GGA-PBE gives SrYGaO₄ (I4mm, No. 107) (at 4 GPa) a unit-cell parameter a of 3.800 angstrom, a cell parameter along the c axis of 12.18 angstrom, a mass per unit volume of 5.859 g/cm^3, a mean nearest-neighbour distance of 2.063 angstrom, a shortest center-to-vertex distance in the O coordination polyhedron of 1.908 angstrom and a maximum first-shell bond length around oxygen of 2.312 angstrom.
PBE+U predicts that Li5MnF8 (Cmmm) has a unit-cell parameter a of 5.669 angstrom, a b of 8.930 angstrom and a cell parameter along the c axis of 5.802 angstrom.